DFT results

ErNiSb in No. 216, in the ErNiBi lattice; PBEsol; bulk modulus B: 68 GPa
Mo5Fe3 in No. 65; MACE-MPA-0 (machine-learned potential); bulk modulus B: 223 GPa
TiMo5Al2 in No. 115; EAM (force field); bulk modulus B: 189 GPa
Sr2PtLi in No. 160; PET-MAD-S 1.6 (machine-learned potential); bulk modulus B: 24 GPa
CoPtNi6Si8 in Pm; PET-OMat-S (machine-learned potential); bulk modulus B: 170 GPa
Ge2OF2 in No. 137; SevenNet-l3i5 (machine-learned potential) (remark: doubtful: it relaxed to a cell whose proportions differ from the given one's by over 8%); bulk modulus B: 18 GPa
Hg4SSe2Te in No. 160; PET-MAD-S 1.6 (machine-learned potential); bulk modulus B: 45 GPa
Ti2V2CN3 in No. 65; MACE-MPA-0 (machine-learned potential); bulk modulus B: 278 GPa
ScHfTaO6 in No. 163; SevenNet-0 (machine-learned potential); bulk modulus B: 153 GPa
YCu2Al3 in No. 191; PET-OMat-S (machine-learned potential); bulk modulus B: 94 GPa
SrPtSbAs in No. 8; PET-OMAD-S (machine-learned potential); bulk modulus B: 73 GPa
SrCaAu2Ga2 in No. 164; PET-OMAD-S (machine-learned potential); bulk modulus B: 57 GPa
AgPd2Zn in No. 225, I4/mmm symmetry prior to optimization; r2SCAN; bulk modulus B: 148 GPa
Hg3Zn5S6Te2 in No. 156; Stillinger-Weber (force field); bulk modulus B: 89 GPa
La4SnSe3 in No. 139; PET-OMat-S (machine-learned potential); bulk modulus B: 60 GPa
Zr2V4TaMoGe4 in No. 107; r2SCAN; bulk modulus B: 180 GPa
AgZn2GaTe4 in No. 121; SevenNet-0 (machine-learned potential); bulk modulus B: 39 GPa
Zr6PtSn in Pm-3; PET-OMAD-S (machine-learned potential); bulk modulus B: 114 GPa
CaTaNbIr3 in No. 139; PBEsol; bulk modulus B: 154 GPa
diphosphorus triselenide in No. 164, in the As2Se3 lattice; r²SCAN+D3(BJ); bulk modulus B: 19 GPa
Ta3PdIr2 in No. 123; PBEsol; bulk modulus B: 269 GPa
Hg2SiTe4 in No. 121; r2SCAN; bulk modulus B: 26 GPa
ScInTe2 in No. 166; HSE06; bulk modulus B: 34 GPa
lithium aluminum selenide in No. 122; PBEsol; bulk modulus B: 40 GPa